{"compound": "BiBrCaS2", "space_group": "C2/m", "system": "under biaxial strain of +3% in the (010) plane", "method": "MACE-MPA-0 (machine-learned potential)", "volume [Å³/atom]": 29.6}
{"compound": "Li2ScBiTe4", "space_group": "P2/m", "method": "HSE06", "formation energy [eV/atom]": -0.97}